First-principles data

## LaF3 bulk phase (P-3c1), etch reaction LaF3(s) + 2 HCl(g) → LaFCl2(g) + 2 HF(g)
rev-vdW-DF2//r2SCAN+rVV10 results
remark: only r2SCAN+rVV10 has a lab check's verdict
ΔE_overall per atom removed: 4.12 eV

## gas-phase protolysis Ru(EtCp)2 + HCOOH → Ru(EtCp)(HCOO) + EtCpH, EtCpH: 1-ethylcyclopentadiene
ωB97X-D3(BJ) results
Ru–O internuclear separation for the new bond in the first-listed product: 2.17 Å
Mayer bond index for the Ru-O bond formed in the first product: 0.77
Hirshfeld charge q(Ru) in the first product: 0.37 e
newly formed H–C bond distance in product 2: 1.11 Å
MBO of the newly formed H–C bond in product 2: 0.92

## substrate-free ZrO2 film 8 cation layers thick, cut parallel to the (011) plane of the monoclinic P21/c crystal, each face losing 2 O per 38 Å² and gaining 2 F for every O lost
r2SCAN+rVV10 results
remark: not checked against measurements
tensile surface stress along the 5.13 Å in-plane lattice vector (compression negative): -1.11 N/m
tension-positive surface stress at right angles to the cell's 5.13 Å side: 0.26 N/m
shear surface stress along the 5.13 Å cell edge (absolute value): 0.69 N/m

## gaseous W(CO)4(NH3)⁺, doublet, cation of: amminetetracarbonyltungsten
ωB97X-D3(BJ) results
shortest distance from the central tungsten atom to a ligand carbon atom: 1.995 Å
largest W–C separation between centre and ligand: 2.069 Å
interatomic distance d(W-N): 2.271 Å
narrowest C–W–C angle: 87 degrees
∠(C–W–C)_max: 180 degrees
θ_min(C–W–N): 90 degrees

## HCN* dissociation to CH* and N* on β-Mo2N(001) (Mo/N termination)
harmonic transition-state theory on r2SCAN+rVV10//rev-vdW-DF2 results
remark: the same calculation in rev-vdW-DF2 missed its lab check on barriers
log10 k_fwd (s⁻¹) at 200 °C: -5.4
log10 k_fwd (s⁻¹) at 300 °C: -2.1
log10 k_fwd (s⁻¹) at 400 °C: 0.2
log10 of the reverse rate coefficient in s⁻¹ per surface site at 300 °C, for unit coverages of the reacting species: -10.6
reactive sticking coefficient at 300 °C (log10): 0.0

## w-GaN:Gd with Gd at 16.7% of cation sites, zero stress, one Ga40Gd8N48 special quasirandom structure (SQS), single-domain
r2SCAN+rVV10 results
e33 (clamped-ion): -0.89 C m⁻²
e33 − e33^(0), with e33^(0) the clamped-ion term: 2.10 C m⁻²
elastic constant C33 without internal-strain relaxation: 388 GPa

## β-Si3N4 (P63/m), Mg on Si's site, charge 0, spin 1, about Cs symmetry, nucleus: Si with 4 N at 1.72 to 1.74 Å, 1.74 Å from the atom with the most spin
r2SCAN on HSE06 geometries results
spin density integrated over the atom's Voronoi cell: -0.002 electrons

## MoF3 on Mo(111)
r2SCAN+rVV10//rev-vdW-DF2 results
remark: the same calculation in rev-vdW-DF2 missed its lab check on binding energies
adsorption free energy in the harmonic approximation at 200 °C and 10 Pa: -4.88 eV
adsorption free energy in the harmonic approximation at 300 °C and 10 Pa: -4.60 eV
adsorption free energy in the harmonic approximation at 400 °C and 10 Pa: -4.32 eV